Simulation summary

Task: estimate the r2SCAN+SOC result for the (101̄1) surface plane of Ta2 W1 (P3̄m1, trigonal) (t_film = 9.2 Å).
Answer: density of states within about 0.2 eV of the Fermi level 0.983 states/eV per atom